Calculated properties

KBiSSe (space group R3m), (11-20) surface, 6.2 Å film / HSE12s / ionization energy: 4.9 eV
Bi2Sb2S3Te3, sheet / HSE12 / ionization energy: 5.5 eV
trigonal AlGaN2(11-20) surface (space group P3m1, #156), 6.3 Å thin film / DFT (r2SCAN) / ionization energy: 6.0 eV
tetragonal LaAgO(100) surface (space group P4/nmm, #129), 12.0 Å thin film / DFT-LDA / ionization energy: 2.6 eV
rhombohedral Po3Bi2 (space group R-3m, #166), two-dimensional (2D) nanosheet, 3 monolayers / r2SCAN+D3(BJ) / ionization energy: 4.8 eV
15R-ZnS (space group R3m), (11-20) surface, 5.7 Å film / DFT-LDA / ionization energy: 6.2 eV; vs lab value: ZnS (phase not stated): ionisation energy = 7.6 eV
tetragonal BeZn3Se4(100) surface (space group I-42m, #121), 8.3 Å thin film / WC / ionization energy: 5.8 eV
rhombohedral MnPt3O8 (space group R-3m, #166), two-dimensional (2D) nanosheet, 1L / r2SCAN+rVV10 (remark: not the ground state) / ionization energy: 7.5 eV
orthorhombic Sn2Ge3SeTe4(100) surface (space group Imm2, #44), 8.4 Å thin film / DFT (r2SCAN) / ionization energy: 4.6 eV
tetragonal InGa4P2As3(100) surface (space group I-4m2, #119), 6.0 Å thin film / hybrid DFT (HSE06) / ionization energy: 5.4 eV
SiSbSe3, two-dimensional (2D) nanosheet / hybrid DFT (HSE06) / ionization energy: 5.8 eV
ScAgSe2 (space group P212121), (001) surface, 19.6 Å film / DFT (r2SCAN) / ionization energy: 6.0 eV
CuCdAlTe3 (space group Cm), (010) surface, 4.3 Å film / HISS / ionization energy: 5.9 eV
α-cristobalite beryllium difluoride(001) surface, 8.3 Å thin film / DFT (PBEsol) / ionization energy: 9.4 eV
monoclinic LiMnF4(010) surface (space group P21/c, #14), 9.3 Å thin film / hybrid DFT (HSE06) / ionization energy: 9.1 eV
HgI2 (mercury diiodide), two-dimensional (2D) nanosheet / DFT (PBEsol) / ionization energy: 6.4 eV
monoclinic InBiS2(010) surface (space group P21/m, #11), 11.1 Å thin film / DFT-LDA / ionization energy: 5.2 eV
tetragonal AlN (aluminium nitride) (space group P42/mnm, #136), (110) surface, 13.1 Å thin film / hybrid DFT (HSE06) / ionization energy: 6.5 eV; vs lab value: AlN (P63mc): ionisation energy = 9.5 eV (air-exposed epitaxial film, unchanged after sputter and anneal, synchrotron ARUPS)
trigonal SrSn2Se3(10-10) surface (space group P-3m1, #164), 11.1 Å thin film / HSEsol / ionization energy: 5.2 eV
InGaTe2 (space group P-3m1), sheet, 3 layers / MS-B86bl (remark: doubtful) / ionization energy: 4.9 eV
monoclinic Al2S2Se (space group C2/m, #12), two-dimensional (2D) nanosheet, 2 monolayers / rVV10 / ionization energy: 6.0 eV
orthorhombic CsPSSe2(110) surface (space group Immm, #71), 17.0 Å thin film / hybrid DFT (HSE06) / ionization energy: 5.5 eV
monoclinic Pb5S3Se2(110) surface (space group C2/m, #12), 8.0 Å thin film / HSEsol+SOC / ionization energy: 5.0 eV
BaCaGe (space group Pnma), (100) surface, 4.2 Å film / DFT (PBEsol) / ionization energy: 2.3 eV
monoclinic SrScCuTe3(010) surface (space group P21/m, #11), 4.2 Å thin film / hybrid DFT (HSE06) / ionization energy: 5.8 eV
orthorhombic Ba2HgAsBi(100) surface (space group Cmc21, #36), 4.8 Å thin film / DFT (r2SCAN) / ionization energy: 2.5 eV
trigonal CsCdTlCl6(11-20) surface (space group P312, #149), 10.2 Å thin film / DFT (r2SCAN) / ionization energy: 7.5 eV
KSnH (space group P21/m), (010) surface, 9.2 Å film / HLE16 / ionization energy: 3.5 eV
SiTe2, Sn substituting for Si in a sheet, 1 in 8 / DFT (r2SCAN) (remark: doubtful) / ionization energy: 5.4 eV
rhombohedral ZnHfN2(11-20) surface (space group R-3m, #166), 13.2 Å thin film / HSE03 / ionization energy: 4.7 eV
rhombohedral Zn5Se3Te2(11-20) surface (space group R3m, #160), 8.2 Å thin film / DFT (r2SCAN) / ionization energy: 5.7 eV
HfSn2S2Se4, neutral Se vacancy (next to 2 Hf and 1 Sn) in a sheet, 27-atom cell / r2SCAN+rVV10 / ionization energy: 6.0 eV